Computed values

r²SCAN+rVV10 gives SiHCl3/TiN(111) (Ti-terminated, clean) (coverage 1.08 per nm², intact) (remark: the slab's magnetism is unchecked; the slab's magnetism is probably much exaggerated; at best metastable, as a reacted form is lower in r2SCAN+rVV10) a length of the shortest adsorbate-to-surface Cl-Ti bond of 2.67 Å, a largest change in Si-Cl bond length on adsorption of 0.027 Å and a largest change in Si-H bond length on adsorption of 0.008 Å.